Computed values

compound  space group  case  theory  remark  substitution energy [eV]
AlIn3P4  P-43m  Hg substituting for Al, 1 in 4  AM05  doubtful: it includes the strain energy of another functional's geometry  1.9
GeSi5  #2  Ge-site P (P_Ge), 1 in 4  PBEsol  doubtful  0.1